DFT results

compound, case, method, Al-I distance in the transition state (breaking bond) [Å], magnitude of the transition state's imaginary frequency (rigid slab) [cm-1], net Bader charge on the adsorbate in the transition state [e], zero-point correction to the forward barrier [eV]
bond scission step AlI3* → AlI2* + I* on the Al/Co-terminated (110) facet of CoAl decorated with Al adatoms at 14.3 nm⁻², 0.91 nm² cell, rev-vdW-DF2, 3.20, 93, -1.36, -0.01
reaction AlCpI2* → AlCpI* + I* on Al/Rh-terminated RhAl(110), -, rev-vdW-DF2, 3.31, 14, -0.02, -0.02